## Fe2RhCo [Cmmm], biaxially strained by +1% in the (100) plane
DFT-PBEsol results
largest Rh–ligand distance in the first coordination shell: 2.898 angstrom
strain perpendicular to the (100) plane: -1.204 %

## RhPtO4 [Cmmm], -0.75% [010] uniaxial strain
DFT-PBEsol results
largest Rh–ligand distance in the first coordination shell: 1.977 angstrom
average Poisson strain: 0.139 %